Computed values

LiLuW2O8 (space group P2/c), element: O, site: O2 / BSE on r²SCAN / redshift of the first oxygen K-edge peak from the conduction band onset by the Bethe-Salpeter equation: 2.4 eV / X-ray linear dichroism (XLD) at the oxygen K edge: 3.20 Mb
LaCuOSe (space group P4/nmm, no. 129) / r2SCAN / K_0: 83 GPa
NiAs-type MgSe / r²SCAN+rVV10 / lattice thermal conductivity along the most conductive direction at room temperature (BTE, r2SCAN): 6.78 W m-1 K-1
Ca3Mg4In4 (space group Immm, no. 71), (001) facet / r2SCAN / specific surface energy: 0.8 J/m²
Hf2Sb3Te (space group Cm) / Eliashberg theory (on r²SCAN's linear response, with PBEsol's spin-orbit correction) / linear specific heat coefficient γ_el (r2SCAN, incl. any SOC correction): 8.67 mJ/(mol K²) / anisotropic Eliashberg Tc with the r2SCAN functional (incl. SOC correction, if any): 1.0 K / electron-phonon coupling strength: 0.49 / superconducting T_c within the isotropic approximation to Eliashberg theory: 0.8 K / defect-free London length λ_L calculated with r2SCAN, including the spin-orbit correction if any: 80 nm / clean-limit coherence length (r2SCAN, with any SOC correction): 524 nm
Ba3(AsO4)2 (space group R-3m, no. 166) / r²SCAN+rVV10 / magnetization M: 0.0 μB per atom
PrPd2Sn4 (space group Pnma, no. 62), (201) facet / r²SCAN+rVV10 (remark: perhaps lowered by a distortion) / specific surface energy: 0.9 J/m²
ordered In0.75Al0.25P (space group P-43m, no. 215), bands: hse06, direction: fastest, kelvin: 600, field: 100, length: 50, height: 0.72 / ensemble Monte Carlo (on r²SCAN's valleys corrected by HSE06, with an input set by hand) (remark: with an input chosen by hand) / peak electron drift velocity at 600 K: 1.28 10⁷ cm/s / field E at which electron v_d reaches 90% of v_max at 600 K: 22 kV/cm / threshold field E_th for peak electron velocity at 600 K: 33 kV/cm / 600 K electron velocity roll-off from the peak field E_p to 2E_p: 26 % / electron drift velocity at 100 kV/cm and 600 K: 0.73 10⁷ cm/s / average energy per electron at 600 K in an electric field of 100 kV/cm: 0.696 eV
Al2O3 (space group Pna21) / HSE06 / κ_L along the highest-κ_L direction (BTE, HSE06, 300 K): 10.20 W m-1 K-1
V13Re2 (space group P-1, no. 2), (110) facet / r2SCAN / E_vac − E_F: 3.6 eV
HgZnSeS (space group R3m) / r2SCAN / lattice thermal conductivity κ_a at room temperature from r2SCAN BTE calculations: 2.34 W m-1 K-1 / b-axis lattice thermal conductivity at room temperature from the Boltzmann transport equation with r2SCAN: 2.34 W m-1 K-1 / lattice thermal conductivity along the c axis at room temperature (BTE, r2SCAN): 1.23 W m-1 K-1 / mean free path above which phonons carry half of the heat at room temperature (Boltzmann transport, r²SCAN): 14.4 nm / κ_L (avg., isotopically pure, 300 K, r2SCAN-BTE): 2.00 W m-1 K-1 / r2SCAN BTE 4ph share of heat-carrying phonon scattering at room temperature: 35.0 %
L10 CrPt / r2SCAN / mean atomic volume: 14 Å3/atom